Task: estimate the r2SCAN+rVV10 result for Ag2PdCl4 (P4/mmm).
Answer: volumetric mass density 5.02 g/cm^3, energy relative to the most stable decomposition products 63 meV atom⁻¹ and cohesive energy 2.92 eV atom⁻¹

Task: estimate the r2SCAN+rVV10 result for CuSe2Br (P21/c, #14).
Answer: volumetric mass density 5.00 g/cm^3, energy relative to the most stable decomposition products -23 meV atom⁻¹ and cohesive energy 2.99 eV atom⁻¹

Q: What does r2SCAN give for Cs3AgGe4 (P-4m2, #115)?
A: The volumetric mass density is 4.33 g/cm^3, the energy relative to the most stable decomposition products is 56 meV atom⁻¹ and the cohesive energy is 2.77 eV atom⁻¹.

Q: What does r2SCAN+rVV10 give for CsCu12Se12 (Fmmm)?
A: The volumetric mass density is 5.44 g/cm^3, the cohesive energy is 3.53 eV atom⁻¹ and the DOS at E_F is 0.61 per eV per atom.

Q: What does r2SCAN give for GaBH4 (R3m)?
A: The volumetric mass density is 2.19 g/cm^3, the energy relative to the most stable decomposition products is 144 meV atom⁻¹ and the cohesive energy is 2.97 eV atom⁻¹.

Q: What does r2SCAN give for Pd4AgInSi (P4/mmm, #123)?
A: The volumetric mass density is 10.04 g/cm^3, the energy relative to the most stable decomposition products is 6 meV atom⁻¹, the cohesive energy is 4.30 eV atom⁻¹ and the DOS at E_F is 0.18 per eV per atom.

Q: What does r2SCAN give for CsTlF2 (R-3m, #166)?
A: The volumetric mass density is 6.43 g/cm^3, the energy relative to the most stable decomposition products is 41 meV atom⁻¹ and the cohesive energy is 3.46 eV atom⁻¹.

Task: estimate the r2SCAN+rVV10 result for TaGe2 (Fddd, #70).
Answer: volumetric mass density 10.09 g/cm^3, energy relative to the most stable decomposition products 212 meV atom⁻¹, cohesive energy 5.51 eV atom⁻¹ and DOS at E_F 0.39 per eV per atom
In the lab, TaGe2 (CrSi2 type, P6222) shows a density of 11.392 g/cm³ (X-ray density).